According to rev-vdW-DF2, the reaction AlH(acac)* → Al(acac)* + H* on Al/Ru-terminated RuAl(110) (acac: acetylacetonate) has an Al–H distance in the transition state, breaking bond of 2.55 Å, a ν$_{imag}$ of the transition state (magnitude, slab frozen) of 421 1/cm, a net Bader charge of the adsorbate at the transition state of 0.89 e and a ZPE correction to E$_{a}$,fwd of -0.05 eV.
At the rev-vdW-DF2 level, the splitting of adsorbed AlH(CH$_{3}$)$_{2}$ into adsorbed Al(CH$_{3}$)$_{2}$ and one hydrogen adatom on Al-terminated Al$_{3}$Ti(110) with aluminum predeposited at an areal density of 17.1 atoms/nm² (1.4 nm² cell) shows an Al–H distance in the transition state, breaking bond of 2.59 Å, a ν$_{imag}$ of the transition state (magnitude, slab frozen) of 178 1/cm, a net Bader charge of the adsorbate at the transition state of -0.59 e and a ZPE correction to E$_{a}$,fwd of -0.05 eV.